First-principles data

Q: What does HISS give for a Si dangling bond (backed by three Si) near the interface of SiO2 on Si(001) under 1.5% biaxial compression (interface 2, 0.9 Å on the Si side, Fermi level at the Si valence-band top, referenced to H2 molecules) (remark: one site in one model; not checked against measurements)?
A: The formation energy of the defect in charge state +1 relative to the same site passivated by hydrogen is 1.30 eV, the formation energy of the defect in charge state 0 relative to the same site passivated by hydrogen is 1.17 eV and the formation energy of the defect in charge state -1 relative to the same site passivated by hydrogen is 2.31 eV.

Task: estimate the HISS result for a near-interface Si dangling bond backed by three N, Si3N4 on the polar faces of Al0.25Ga0.75N (5.1 Å into the amorphous Si3N4 from interface 2, the N face, (000-1), of Al0.25Ga0.75N against Si3N4, Fermi level at the VBM of Al0.25Ga0.75N, against H2 molecules) (remark: one site in one model; not checked against measurements).
Answer: formation energy of the defect in charge state +1 relative to the same site passivated by hydrogen -0.37 eV, formation energy of the defect in charge state 0 relative to the same site passivated by hydrogen 1.83 eV and formation energy of the defect in charge state -1 relative to the same site passivated by hydrogen 5.59 eV